hexagonal La2O3 (space group P-3m1), Sn on La's site, charge +1, on the O site with 4 La at 2.37 to 2.45 Å, atom: O with 4 La at 2.30 to 2.56 Å and 3 O at 2.84 to 2.87 Å, part of the defect by HSE06 ΔSCF on r2SCAN geometries (remark: such values missed their lab check) -> O 1s core-level binding energy shift relative to the average over O sites in the perfect crystal -0.01 eV